Calculations on ZrP2S6 [P4_2/m, No. 84] with GW (G0W0 from r2SCAN) yield a calculated E_g^dir of 3.26 eV, a renormalisation factor Z at the valence-band maximum of 0.75, a spectral weight of the quasiparticle peak at the CBM of 0.76, a calculated band gap including spin-orbit coupling of 2.90 eV and a calculated direct band gap with SOC of 3.25 eV.
With HSE06 hybrid DFT, we obtain for AuS2Br [C222_1, No. 20] a calculated E_g^dir of 1.49 eV, a calculated band gap including spin-orbit coupling of 1.41 eV and a calculated direct band gap with SOC of 1.45 eV.
With HSE06 hybrid DFT, we obtain for BaYb2O4 [Pnma, No. 62] a calculated E_g^dir of 4.56 eV.
With HSE06 hybrid DFT, we obtain for Cs3VOF5 [I4mm, No. 107] a calculated E_g^dir of 4.13 eV.
With HSE06 hybrid DFT, we obtain for gallium oxide (Ga2O3) [Pbcn, No. 60] a calculated E_g^dir of 4.46 eV and a calculated band gap including spin-orbit coupling of 4.30 eV. In experiments on Ga2O3 (C2/m), the band gap is 4.9 eV (bulk). In experiments on Ga2O3 (β, C2/m), the smallest direct gap is 4.9 eV (ARPES).
With HSE06 hybrid DFT, we obtain for Tl2Cu2PuS4 [C2/m, No. 12] a calculated E_g^dir of 1.09 eV.
Calculations on BiCuO(AsO4) [P-1] with r2SCAN meta-GGA yield a calculated E_g^dir of 1.51 eV and a calculated band gap including spin-orbit coupling of 1.45 eV.
With HSE06 hybrid DFT, we obtain for Ba6N3Br2Cl [P-3m1, No. 164] a calculated E_g^dir of 1.91 eV and a calculated band gap including spin-orbit coupling of 1.90 eV.